Computed values

zinc-blende GaP [F-43m, #216], Ta_Ga defect, charge 0, spin 1, about Td symmetry, nucleus: Ta with 4 P at 2.42 to 2.43 Å, part of the defect and with the most spin; HSE06 hybrid DFT (remark: transition-metal guests' couplings missed their lab check; much of the isotropic part may be the PAW potential's error; the PAW potential made test molecules' isotropic parts too large; the orbital term is left out, and may be large; the isotropic part lacks core polarization; in a test radical the isotropic part was over 25% off the all-electron value); principal ¹⁸¹Ta hyperfine value (smallest in size) -145 MHz; principal ¹⁸¹Ta hyperfine value (middle in size) -145 MHz; principal ¹⁸¹Ta hyperfine value (largest in size) -145 MHz
HfZrO4 [Pc], F on O's site next to Ta on Hf's site, polar orthorhombic phase, Hf and Zr in alternate (001) planes, charge -1, spin 1/2, on the O site with 2 Hf and 2 Zr at a mean 2.19 Å, about C1 symmetry, nucleus: Ta with 6 O at 1.99 to 2.42 Å and 1 Zr at 2.91 Å, part of the defect and with the most spin; HSE06 hybrid DFT (remark: transition-metal guests' couplings missed their lab check; this charge is never the stable one; much of the isotropic part may be the PAW potential's error; the PAW potential made test molecules' isotropic parts too large; the orbital term is left out, and may be large; the isotropic part lacks core polarization; in a test radical the isotropic part was over 25% off the all-electron value); principal ¹⁸¹Ta hyperfine value (smallest in size) -62.5 MHz; principal ¹⁸¹Ta hyperfine value (middle in size) -174 MHz; principal ¹⁸¹Ta hyperfine value (largest in size) -229 MHz